Computed values

Task: estimate the DFT-r2SCAN result for an O atom (bonded to 4 Zn; 3.11 Å from the defect) at an O vacancy holding one H (charge -1; as H on metal; the missing O was bonded to 1 Ga and 2 Zn; nearest metals Ga at 1.8 Å, Zn at 1.9 Å, Zn at 2.5 Å, Ga at 2.9 Å and Zn at 3.4 Å) in amorphous indium gallium zinc oxide with an atomic ratio of In:Ga:Zn = 1:3:6 (remark: not checked against measurements; a learned potential made the glass; it may ionize in a larger cell; metals trap two of the electrons, and in HSE06 such forms are almost never as stable as charge +1; without the cell's charged background, about 0.2 eV higher per unit of positive charge; with the core hole its sign may differ).
Answer: initial-state chemical shift of the O 1s binding energy from its mean in the defect-free film 0.09 eV and initial-state O 1s core-level shift (CLS) from the same atom's binding energy in the pristine structure 0.17 eV

Task: estimate the harmonic transition-state theory on rev-vdW-DF2 result for the reaction Al(N(CH3)2)3Cl* → Al(N(CH3)2)2Cl* + N(CH3)2* on Al/Ru-terminated RuAl(110) (remark: this method missed its lab check on barriers).
Answer: log10 of the forward rate constant in s⁻¹ at 200 °C 9.0, log10 of the forward rate constant in s⁻¹ at 300 °C 9.6, log10 of the forward rate constant in s⁻¹ at 400 °C 10.1 and log10(k_rev/s⁻¹) at 300 °C, per site at unit coverages 4.8

Q: What does transition-state theory on HSE06-D3(BJ)//r2SCAN+rVV10 give for the reaction O-WCl4* + Si2H6 → O-WHCl3* + SiH2(SiH3)Cl (ligand swap with a co-reactant; following O-H* + WCl5 → O-WCl4* + HCl; the grafted W is bonded to one O and one OH of the surface) on α-cristobalite SiO₂(101) with single silanols (one OH per surface Si) at 4.9 per nm² (lateral cell area of 1.63 nm²) (remark: not checked against measurements; the reference surface relaxed to a lower form)?
A: The log10 of the number of barrier crossings per second per free site from the gas at 1 Torr, 100 °C is -3.1, the log10 of the number of barrier crossings per second per free site from the gas at 1 Torr, 200 °C is -1.9, the log10 of the number of barrier crossings per second per free site from the gas at 1 Torr, 300 °C is -1.1, the log10 of the number of barrier crossings per second per free site from the gas at 1 Torr, 400 °C is -0.5, the log10[k(100 °C)/s⁻¹], starting from the adsorbed state is 1.8 and the log10[k(200 °C)/s⁻¹], starting from the adsorbed state is 4.1.

Q: What does rev-vdW-DF2 give for the dissociation of adsorbed H₂O into adsorbed OH and H on (CH₃)₃CN-precovered Mo(321) (3.0 (CH₃)₃CN per nm²) (lateral cell area: 1.67 nm²) (remark: this method missed its lab check on clean surfaces' barriers; the layer has a lower arrangement that the search missed; counts from the reactant's rearranged layer; the top may be too high, as its layer is in a higher form than the reactant's; the search may have missed a lower arrangement of the layer; any barrier to entering the layer is left out)?
A: The E_TS − E(gas-phase reactant) is -0.39 eV.

Q: What does G0W0@ωB97X-D3(BJ)//ωB97X-D3(BJ) give for gaseous CuCp2 (name: bis(cyclopentadienyl)copper) (remark: not checked against measurements)?
A: The vertical ionization energy from occupied level 19 (counted from the HOMO, degenerate levels as one) is 13.5 eV, the vertical ionization energy from occupied level 20 (counted from the HOMO, degenerate levels as one) is 13.5 eV, the vertical ionization energy from occupied level 21 (counted from the HOMO, degenerate levels as one) is 13.6 eV, the vertical ionization energy from occupied level 22 (counted from the HOMO, degenerate levels as one) is 13.7 eV, the vertical ionization energy from occupied level 23 (counted from the HOMO, degenerate levels as one) is 13.9 eV and the vertical ionization energy from occupied level 24 (counted from the HOMO, degenerate levels as one) is 17.2 eV.

Q: What does r2SCAN+rVV10 give for the reaction Sn* + 4 F* + 2 N2H4(g) → Sn vacancy + SnF4(N2H4)2(g) at a top Sn atom (originally bonded to 6 F) on SnF₄(001) (A = 1.65 nm² per surface cell) (remark: not checked against measurements)?
A: The net reaction energy per atom removed is 1.70 eV.

Task: estimate the r2SCAN on HSE06 geometries result for Al on Hf's site next to W on Hf's site in monoclinic HfO2 (space group P21/c) (charge 0, spin 1/2, about C1 symmetry, nucleus: Hf with 7 O at 2.02 to 2.24 Å, 3.38 Å from the atom with the most spin).
Answer: net unpaired spin inside the atomic Voronoi polyhedron 0.007 electrons

Task: estimate the DD-r2SCAN result for Hg substituting for Ti (HgTi) in tetragonal SrTiO₃ (total magnetization (μB): 0 for q = +2, 1 for q = +1) (remark: one charge is never the lowest (negative U); depends on the cell's size; may include a distortion of the host itself).
Answer: generalised configuration coordinate offset ΔQ between the +2 and +1 charge states 1.77 amu^½ Å and largest atom displacement on changing charge state, +2/+1 0.14 angstrom

Task: estimate the PBEsol on rescaled r2SCAN geometries result for a free-standing [0001] nanowire (d = 0.44 nm) of Ti (space group P6₃/mmc) (4 atoms per unit cell) (remark: a lower magnetic state may have been missed).
Answer: Fermi-level DOS per atom 0.732 states/(eV atom)

Q: What does rev-vdW-DF2 give for the reaction Hf(N(CH3)2)(NH3)(Cp)* → Hf(N(CH3)2)(Cp)* + NH3* on Hf/N-terminated HfN(100) (remark: this method missed its lab check)?
A: The activation energy (E_a) relative to the adsorbed reactant state is 0.19 eV.

Q: What does DFT-r2SCAN give for a Ga atom (bonded to 5 O; 2.62 Å from the defect) at interstitial H (charge +1; as a hydroxyl; nearest metals Ga at 2.5 Å, Ga at 2.5 Å, Ga at 2.6 Å, Ga at 2.8 Å and Ga at 2.8 Å) in amorphous Ga₂O₃ (a-Ga₂O₃) (remark: such values missed their lab check; a learned potential made the glass)?
A: The ⁷¹Ga quadrupole coupling C_Q (eQV_zz/h) is 20.7 MHz and the η_Q is 0.17.

Q: What does r2SCAN+rVV10 give for monolayer GeSe in the SnS structure (at +4% strain along the armchair axis with the other axis held, in a form that is relaxed from a start with the two planes slid opposite ways, and the metals close together between the chalcogens, on the polar form's lattice) (remark: not checked against measurements)?
A: The energy referenced to the polar state is -34.37 meV per 4-atom cell.

Task: estimate the r2SCAN on r2SCAN+rVV10 geometries result for a Nb atom (bonded to 5 Cl, and to O of the surface) of intact adsorbed NbCl5 on Ru(0001) with a quarter monolayer of atomic oxygen adsorbed at hcp hollows in a (2×2) arrangement (adsorbed at a surface density of 0.99 × 10¹⁴ per cm²).
Answer: net Bader charge of the niobium atom in the ground state 2.19 e, q_Bader(Nb) with the core hole (hole charge included) 1.77 e and number of electrons gained by the adsorbate on core-hole formation from Bader analysis, which overestimates the charge transfer 1.20

Q: What does DFT-HSE06 give for an interstitial N atom (Nᵢ) in zinc-blende InP (uncharged, spin magnetic moment 1 μ_B) (remark: from a small supercell, whose images affect the defect strongly; rough, as an atom is too loosely held to be harmonic)?
A: The smallest eigenvalue of the on-site force-constant matrix of N is 1.6 eV/Å², the intermediate principal on-site spring constant k_mid of nitrogen is 15.8 eV/Å² and the largest eigenvalue of the on-site force-constant matrix of N is 35.4 eV/Å².

Q: What does HSE06 on r2SCAN geometries give for an O atom (bonded to 2 Ga and 2 Zn at 1.88 to 2.14 Å) in amorphous oxide of Ga and Zn in the atomic ratio 2:1 (melt-quench model no. 6, without defects) (remark: such values missed their lab check; a learned potential made the glass)?
A: The ¹⁷O QCC (C_Q) is -4.17 MHz.

Task: estimate the DFT-HSE06 result for C substituting for Y (CY) in YAG (Y₃Al₅O₁₂) (remark: this charge state isn't settled).
Answer: C–O nearest-neighbour bond length for charge -4 1.45 angstrom and C displacement from the ideal lattice site, charge state -4 2.60 angstrom